DFT results

Formula  System  Theory  Remark  Result
amorphous HfO2 with 6.7 OH per nm²  reaction SiCl4 → SiCl3* + Cl*, 1.19 nm² cell  r2SCAN+rVV10  not checked against measurements; one patch of a glass that a learned potential made  energy change of reaction from isolated reactants to adsorbed products -1.29 eV
bare W(110)  reaction C4H9S* → C4H9* + S* at a full inhibitor layer of butanethiol (bound by BuSH → C4H9S* + ½ H2; 6.1 per nm²), 1.48 nm² cell  optB88-vdW//r2SCAN+rVV10  r2SCAN+rVV10 missed its lab check on layers' densities and losses; the products may lie far above their lowest places  reaction energy ΔE, products in the adsorbed state -0.24 eV
SiO2(101) (α-cristobalite, 4.9 single SiOH/nm²)  reaction O-H* + MoCl5 → O-MoCl4* + HCl at a full inhibitor layer of (dimethylamino)trimethylsilane (bound by SiMe3(NMe2) + H* → SiC3H9* + C2H7N; 2.5 per nm²), less one molecule per cell,, A = 1.63 nm² per cell  HSE06-D3(BJ)//r2SCAN+rVV10  not checked against measurements  energy change of reaction from isolated reactants to adsorbed products -0.61 eV; reaction energy including product desorption, relative to the separated reactants -0.66 eV
clean (100)-oriented TiN surface  reaction Mo(cht)(CO)3 → Mo(cht)(CO)2* + CO* (and then CO leaves to the gas; Mo(cht)(CO)3 = tricarbonyl(cycloheptatriene)molybdenum) at a full inhibitor layer of bis(dimethylamino)dimethylsilane (bound by SiMe2(NMe2)2 → SiC4H12N* + C2H6N*; 1.1 per nm²), less one molecule per cell,, A = 1.78 nm² per cell  r2SCAN+rVV10  not checked against measurements  energy change of reaction from isolated reactants to adsorbed products -2.24 eV; reaction energy including product desorption, relative to the separated reactants -1.25 eV
bare Cu(111)  reaction [C2H3O2]* + Ru(PhEt)(Et-chd) → [C2H3O2]Ru(PhEt)* + Et-chd (Ru(PhEt)(Et-chd) = (1-ethyl-1,4-cyclohexadiene)(ethylbenzene)ruthenium) at a full inhibitor layer of acetic acid (bound by AcOH → C2H3O2* + ½ H2; 6.7 per nm²), less one molecule per cell,, 1.48 nm² cell  rev-vdW-DF2//r2SCAN+rVV10  not checked against measurements  reaction energy including product desorption, relative to the separated reactants 1.66 eV